{"formula": "PbCaFeTaO6", "sg": "F-43m", "case": "at 12 gigapascals", "xc": "DFT (PBE)", "density of states within about 0.2 eV of the Fermi level [states/eV per atom]": 0.385, "spin polarisation near the Fermi level [%]": -100}
{"formula": "TaCrMo2P4", "sg": "Pmm2", "xc": "LAK", "density of states within about 0.2 eV of the Fermi level [states/eV per atom]": 0.422}